DFT results

When a free pair of neutral strontium and lanthanum atoms (energetically lowest electronic state obtained) is calculated with scalar-relativistic r²SCAN, the E_HOMO at R = 2.4 Å is -2.67 eV, the E_HOMO at R = 2.6 Å is -2.79 eV, the E_HOMO at R = 2.8 Å is -2.76 eV and the E_HOMO at R = 3 Å is -2.67 eV. We ran B2GP-PLYP-D3(BJ)//ωB97X-D3(BJ) on the gas-phase dissociation HfCpF → HfCp + F (remark: not checked against measurements; spin-contaminated) and found that its bond dissociation energy D_0 is 6.95 eV. We ran a collision-limit estimate on ωB97M-V//PBE0-D3(BJ) on the gas-phase reaction AlMeCl2(thf) → AlMeCl2 + THF (thf: tetrahydrofuran) (remark: not checked against measurements) and found that its upper-bound log10 k(p→∞) at 200 °C, with k in s⁻¹ is 4.1, its upper-bound log10 k(p→∞) at 300 °C, with k in s⁻¹ is 6.6 and its upper-bound log10 k(p→∞) at 400 °C, with k in s⁻¹ is 8.4. We ran r²SCAN on HSE06 geometries on Al on Ga's site next to interstitial N in wurtzite GaN (P63mc) (charge +1, spin 1, about Cs symmetry) and found that its total spin-up minus spin-down population of the Al atoms is 0.04 electrons, its total spin-up minus spin-down population of the Ga atoms is 0.12 electrons and its total spin-up minus spin-down population of the N atoms is 1.84 electrons.